Task: estimate the DFT-PBE result for Ga2SeTe [Fmmm] (+0.5% (001) biaxial strain).
Answer: lattice parameter along the a axis 6.596 angstrom, lattice constant b 11.39 angstrom, lattice parameter c 11.40 angstrom, density 5.367 g/cc, average nearest-neighbour interatomic distance 2.730 angstrom and smallest first-neighbour distance of gallium 2.475 angstrom